DFT results

RhPtCuAl3 [Pmm2]
functional: WC
computed band gap: 0.00 eV

Y₃Pd₂Cd [P4/mmm, #123]
functional: SG4
volume: 22.2 Å³ per atom

SrPdAs₂O₆ [R3m, #160]
functional: DFT (LDA)
mean electron mass: 0.85 electron masses

ThRhSb [F-43m, #216]
functional: TASK
hole mass (harmonic mean over directions): 0.217 m_e

GeBr₃ [R-3, #148], at the lattice parameters of SiBr₃
functional: HSE06+D3
computed band gap: 3.87 eV

Hf₂InP [P6₃/mmc, #194]
functional: DFT-PBEsol
density of states within about 0.2 eV of the Fermi level: 0.288 states/eV per atom

AuCuBr₆ [R-3, #148], under biaxial strain of -1% in the (0001) plane
functional: GAM
energy relative to the unstrained cell: 0.450 meV/atom
mean in-plane stress, positive in tension: -0.131 GPa

SOI2 [P21/m]
functional: rev-vdW-DF2
energy of formation: -0.56 eV per atom

Sc₂AuAl [P4/mmm, #123]
functional: DFT-PBEsol
elastic constant C44: 65.99 GPa

BaHSeBr [P6₃mc, #186]
functional: DFT-HSE06
volume: 31.5 Å³ per atom

Ca₂N [R-3m, #166]
functional: r2SCAN+D3(BJ)
remark: without LO-TO splitting
top optical phonon: 426 cm⁻¹

Mo2Cr2C3 [C2/m]
functional: DFT-HSE06
density of states within about 0.2 eV of the Fermi level: 0.439 states/eV per atom